Calculated properties

- Na3CrH6 (C2/m), -1% biaxial strain in the (001) plane: PBEsol strong-absorption edge at α = 10 × 10⁴ cm⁻¹ 3.303 eV, reflectance at 589 nm 12.57 %, refractive index at 589 nm 2.098, extinction coefficient k at 589 nm 0.000, refractive index at 193 nm 1.732, extinction coefficient k at 193 nm 1.388
- GeLi8O8Sn (Amm2): HSE06 strong-absorption edge at α = 10 × 10⁴ cm⁻¹ 5.513 eV, reflectance at 589 nm 6.637 %, refractive index at 589 nm 1.694, extinction coefficient k at 589 nm 0.000, refractive index at 193 nm 1.922, extinction coefficient k at 193 nm 0.385
- Ga2MgTe4 (C2): r²SCAN strong-absorption edge at α = 10 × 10⁴ cm⁻¹ 2.332 eV, reflectance at 589 nm 31.80 %, refractive index at 589 nm 3.585, extinction coefficient k at 589 nm 0.078, refractive index at 193 nm 1.514, extinction coefficient k at 193 nm 2.229
- OSn (Pca2_1), [100] axis strained uniaxially by +1.5%: rev-vdW-DF2 strong-absorption edge at α = 10 × 10⁴ cm⁻¹ 2.683 eV, reflectance at 589 nm 26.51 %, refractive index at 589 nm 3.121, extinction coefficient k at 589 nm 0.062, refractive index at 193 nm 1.668, extinction coefficient k at 193 nm 1.254; vs experiment: unstrained OSn (P4/nmm): refractive index 2.78 (at 589 nm)
- AuI3Zn (C2/m): HSEsol (remark: doubtful: the cell's symmetry or starting geometry may have kept it from a lower structure) strong-absorption edge at α = 10 × 10⁴ cm⁻¹ 2.474 eV, reflectance at 589 nm 20.26 %, refractive index at 589 nm 2.620, extinction coefficient k at 589 nm 0.195, refractive index at 193 nm 2.354, extinction coefficient k at 193 nm 1.349
- ZnN6 (C2), at 4 GPa: HSE06 strong-absorption edge at α = 10 × 10⁴ cm⁻¹ 4.659 eV, reflectance at 589 nm 12.09 %, refractive index at 589 nm 2.066, extinction coefficient k at 589 nm 0.000, refractive index at 193 nm 3.038, extinction coefficient k at 193 nm 1.361
- Lu2O7Pb2 (Fd-3m): HSE06 strong-absorption edge at α = 10 × 10⁴ cm⁻¹ 3.499 eV, reflectance at 589 nm 15.28 %, refractive index at 589 nm 2.283, extinction coefficient k at 589 nm 0.000, refractive index at 193 nm 2.232, extinction coefficient k at 193 nm 0.929
- Ag2BiCl4S2Sb (Amm2): rev-vdW-DF2 strong-absorption edge at α = 10 × 10⁴ cm⁻¹ 2.247 eV, reflectance at 589 nm 31.56 %, refractive index at 589 nm 3.541, extinction coefficient k at 589 nm 0.271, refractive index at 193 nm 1.462, extinction coefficient k at 193 nm 1.473